We ran PET-OMAD-S (machine-learned potential) on V_Cu× (site 1 of 3) in ScCu₉In₂ (C2/m) (pure-element reservoirs, 36-atom supercell) and found that its defect formation energy is 0.40 eV. When V_Ti× (5-fold site) in Ti₃SiO₈ (Cm) (pure-element reservoirs, 36-atom supercell) is calculated with r²SCAN+rVV10 (remark: doubtful: it includes the strain energy of another functional's geometry), the defect formation energy is 15.52 eV. We ran r²SCAN+D3(BJ)-ATM+SOC on V_Ge× (next to 4 Ge, 2 Ta and 2 Ti) in TiTaCu₂Ge₄ (P4mm) (pure-element reservoirs, 32-atom supercell) and found that its defect formation energy is 1.21 eV. We ran HSE on Cᵢ× in Sc₂NiIn (P4/mmm) (pure-element reservoirs, 32-atom supercell) (remark: doubtful: it includes the strain energy of another functional's geometry) and found that its defect formation energy is -0.95 eV. When a neutral H interstitial in Mg3AlB8 (P6/mmm) (48-atom cell, from the pure elements) is calculated with r²SCAN, the defect formation energy is 0.81 eV. We ran GGA-PBEsol on Ni_Ce× in CeNiZn (P6̄2m) (pure-element reservoirs, 27-atom supercell) and found that its defect formation energy is 2.17 eV. We ran SevenNet-0 (machine-learned potential) on a neutral Cu interstitial in BaAlGeF (P4/nmm) (32-atom cell, from the pure elements) and found that its defect formation energy is 1.05 eV. We ran HSE on a neutral Ba vacancy in BaCuO2 (P3121) (36-atom cell, from the pure elements) (remark: doubtful: it includes the strain energy of another functional's geometry) and found that its defect formation energy is 5.98 eV. We ran GGA-PBEsol on V_H× in K₂NaRhH₆ (P3̄m1) (pure-element reservoirs, 30-atom supercell) and found that its defect formation energy is 1.46 eV. We ran MS2 on W_Ta× (6-fold site) in TaWS₃Te (P1) (pure-element reservoirs, 24-atom supercell) (remark: doubtful: it includes the strain energy of another functional's geometry) and found that its defect formation energy is 0.95 eV. When a neutral Sn vacancy in MgLa9Sn2 (P4/mmm) (24-atom cell, from the pure elements) is calculated with SevenNet-0 (machine-learned potential), the defect formation energy is 2.60 eV. We ran HSE on V_Sc× in Sc₂IrInO₈ (Cmmm) (pure-element reservoirs, 24-atom supercell) (remark: doubtful: it includes the strain energy of another functional's geometry) and found that its defect formation energy is 14.97 eV. We ran GGA-PBEsol on V_H× in RbInBiH (R3m) (pure-element reservoirs, 32-atom supercell) and found that its defect formation energy is 0.49 eV. We ran mBEEF on a neutral S interstitial in Li2US3 (C2/m) (36-atom cell, from the pure elements) (remark: doubtful: it includes the strain energy of another functional's geometry) and found that its defect formation energy is 1.12 eV. We ran HSE on V_In× (site 3 of 5) in In₅SnSb₃Te (P1) (pure-element reservoirs, 30-atom supercell) (remark: doubtful: it includes the strain energy of another functional's geometry) and found that its defect formation energy is 2.54 eV. When a neutral Sn vacancy (site 1 of 3) in In2Sn3S7 (P21/m) (48-atom cell, from the pure elements) is calculated with HSE (remark: doubtful: it includes the strain energy of another functional's geometry), the defect formation energy is 1.26 eV. We ran LDA on Mg_Pt× (site 1 of 4) in Mg₂ZrPt₉ (P4/mmm) (pure-element reservoirs, 24-atom supercell) (remark: doubtful: it includes the strain energy of another functional's geometry) and found that its defect formation energy is 0.38 eV. When a neutral Si vacancy in Y6Si2PTe3 (C2/m) (36-atom cell, from the pure elements) is calculated with PET-OMAD-S (machine-learned potential), the defect formation energy is 2.27 eV. We ran MACE-MPA-0 (machine-learned potential) on V_As× (site 2 of 6) in In₂Ga₃BAs₆ (Pmm2) (pure-element reservoirs, 24-atom supercell) and found that its defect formation energy is 1.70 eV. When V_Hf× in Hf₂Fe₇ (C2/m) (Hf-rich limit, 36-atom supercell) is calculated with r²SCAN, the defect formation energy is 4.49 eV. We ran r²SCAN+SOC on Se_S× (site 1 of 9) in a sheet of ordered W₀.₄Mo₀.₆S₁.₈Se₀.₂ (pure-element reservoirs, 30-atom supercell) (remark: doubtful: it includes the strain energy of another functional's geometry) and found that its defect formation energy is 0.45 eV. When a neutral O vacancy (next to 1 Mo and 1 V) in VNbMo2O10 (P4mm) (28-atom cell, from the pure elements) is calculated with GGA-PBEsol (remark: doubtful), the defect formation energy is 3.07 eV. When V_Te× (site 1 of 3) in Hg₆SSe₂Te₃ (P1) (pure-element reservoirs, 36-atom supercell) is calculated with SevenNet-l3i5 (machine-learned potential), the defect formation energy is 1.24 eV. When Sc_Mg× in MgScPd₆ (P4/mmm) (pure-element reservoirs, 32-atom supercell) is calculated with SevenNet-0 (machine-learned potential), the defect formation energy is -1.62 eV. We ran GGA-PBEsol on Fᵢ× in TlPdF₃ (Pm3̄m) (pure-element reservoirs, 40-atom supercell) (remark: doubtful) and found that its defect formation energy is -0.77 eV. We ran HSE on V_Tl× in CaTl₃ (Pm3̄m) (Ca-rich limit, 32-atom supercell) (remark: doubtful: it includes the strain energy of another functional's geometry) and found that its defect formation energy is 0.35 eV. We ran PET-OMAD-S (machine-learned potential) on V_Se× in Y₆Ge₃Se₂Te (C2/m) (pure-element reservoirs, 36-atom supercell) and found that its defect formation energy is 4.49 eV. When v_Sb× (3-fold site) in kagome metal KV₃Sb₅ (pure-element reservoirs, 27-atom supercell) is calculated with HSE (remark: doubtful: it includes the strain energy of another functional's geometry), the defect formation energy is 0.68 eV. When Heᵢ× in MgLa₂Pd₂ (P4/mbm) (pure-element reservoirs, 30-atom supercell) is calculated with r²SCAN+SOC (remark: doubtful: it includes the strain energy of another functional's geometry), the defect formation energy is 1.28 eV. We ran SG4 on V_Si× (next to 1 Ge and 3 Si) in ordered Sn₀.₀₆₂₅Ge₀.₀₆₂₅Si₀.₈₇₅ (I4̄m2) (pure-element reservoirs, 32-atom supercell) and found that its defect formation energy is 3.15 eV. We ran LDA on a neutral N interstitial in Sc3ZnO (P63/m) (30-atom cell, from the pure elements) (remark: doubtful: it includes the strain energy of another functional's geometry) and found that its defect formation energy is -3.25 eV. We ran r²SCAN+D3(BJ)+SOC on Ag_Au× (next to 1 Ag, 1 Pd and 6 Sn) in Pd₃Au₄AgSn₈ (P3̄m1) (pure-element reservoirs, 48-atom supercell) (remark: doubtful: it includes the strain energy of another functional's geometry) and found that its defect formation energy is 0.59 eV.